Q: What does PBEsol on HSE06 geometries give for a Li–Mg defect pair (Li_Ga–Mg_Ga) in wurtzite GaN (P6₃mc) (charge -1, spin 1, about Cs symmetry, nucleus: Ga with 4 N at 1.95 Å, 5.99 Å from the atom with the most spin)?
A: The e²qQ/h for ⁶⁹Ga is 0.17 MHz and the Voronoi spin population of the atom is -0.001 electrons.